Calculated properties

With PET-MAD-S 1.6 (machine-learned potential), we obtain for Cs3Na2Br5 in I4/mmm a volume of 40.7 Å³/atom.